Simulation summary

## Pt2CuAl (P4/mmm)
LDA results
formation enthalpy: -0.7 eV atom⁻¹

## AgAuZn4Zr2 (Amm2)
r2SCAN+SOC results
remark: doubtful: it includes the strain energy of another functional's geometry
formation enthalpy: -0.3 eV atom⁻¹

## CoFe4Hf (F-43m)
PBEsol results
formation enthalpy: -0.1 eV atom⁻¹

## FeRh4Sn2Zn (P4/mmm)
MACE-MPA-0 (machine-learned potential) results
remark: not the ground state
formation enthalpy: -0.4 eV atom⁻¹

## Al4Nb2Sc (I4/mmm)
optB88-vdW results
formation enthalpy: -0.4 eV atom⁻¹

## BaMo2O5 (C2/m)
PBEsol results
formation enthalpy: -2.3 eV atom⁻¹

## BiGeSbSe4, free-standing 2D crystal
r²SCAN results
formation enthalpy: -0.3 eV atom⁻¹

## NiP3Sn2 (Cm)
PET-OMat-S (machine-learned potential) results
formation enthalpy: -0.1 eV atom⁻¹

## InPd4BiSb2 (Cm), Cm order
HSE06 results
remark: doubtful: it includes the strain energy of another functional's geometry
formation enthalpy: -0.6 eV atom⁻¹

## Co2InNi2U (Pm)
r²SCAN results
formation enthalpy: -0.1 eV atom⁻¹

## AgAuCdSe4Si (I-4)
PBEsol results
formation enthalpy: -0.3 eV atom⁻¹

## AuCoS2 (R-3m)
LDA results
formation enthalpy: -0.5 eV atom⁻¹

## CdMgSe2 (I-42d)
r²SCAN results
formation enthalpy: -1.1 eV atom⁻¹

## Al3As3InSb (P1)
PET-OMat-S (machine-learned potential) results
formation enthalpy: -0.3 eV atom⁻¹

## Hf2IrO8Ti (C2/m)
PBEsol results
formation enthalpy: -2.7 eV atom⁻¹

## S2Se2Te2Zr3 (P3m1)
r2SCAN+D3(BJ) results
formation enthalpy: -1.5 eV atom⁻¹

## MoNb2S2Se4 (P3m1)
HSE06+D3(BJ) results
remark: doubtful: it includes the strain energy of another functional's geometry
formation enthalpy: -0.9 eV atom⁻¹

## AsPS4Sc8 (Amm2)
PBEsol results
formation enthalpy: -1.6 eV atom⁻¹

## As4MgSn2Zn (Aem2)
WC results
remark: doubtful: it includes the strain energy of another functional's geometry
formation enthalpy: -0.2 eV atom⁻¹

## HgSnSTe (P4/mmm)
PET-MAD-S 1.6 (machine-learned potential) results
formation enthalpy: -0.1 eV atom⁻¹

## CoNiTi6 (P-6m2)
PBEsol results
formation enthalpy: 0.0 eV atom⁻¹

## Ag2GeTe3 (Cmc21)
r²SCAN results
remark: doubtful: it includes the strain energy of another functional's geometry
formation enthalpy: -0.1 eV atom⁻¹

## AcCd2BiO6 (R3), R3 order with 50% unlike pairs
PBEsol results
formation enthalpy: -1.7 eV atom⁻¹

## ThPb (R-3m)
HSE06 results
remark: doubtful: it includes the strain energy of another functional's geometry
formation enthalpy: -0.3 eV atom⁻¹